DFT results

compound	symmetry	case	functional	highest spin moment of any atom [Bohr magnetons]	strain-induced change in total energy [meV atom⁻¹]	mean in-plane stress (negative in compression) [GPa]
BaMnOsO6	P312, trigonal	-3% (0001) biaxial strain	r2SCAN	2.808	20.77	-7.689